Q: What does PBEsol give for Co2Pd2GeSi3 (space group No. 6)?
A: The average nearest-neighbor distance around Pd (CN = 10) is 2.640 Å.